Calculated properties

Crystal	Space group	Functional	Remark	Result
NiBaS<sub>2</sub>	P4/nmm, No. 129	r2SCAN	-	root-mean-square band velocity at E<sub>F</sub> 2.46 10⁵ m/s; plasma frequency anisotropy ω<sub>p</sub>,mid/ω<sub>p</sub>,min 2.0
Ag<sub>7</sub>RbS<sub>4</sub>	P4/n, No. 85	HSE06	-	theoretical energy gap 1.23 eV
TiInCsCl<sub>6</sub>	F-43m, No. 216	rev-vdW-DF2	-	mass per unit volume 2.73 g/cm3; formation energy with respect to competing phases 102 meV per atom
CsZr3RuSb3	P63/m	r²SCAN+rVV10	the magnetic order is undecided	net spin moment 0.07 μB per atom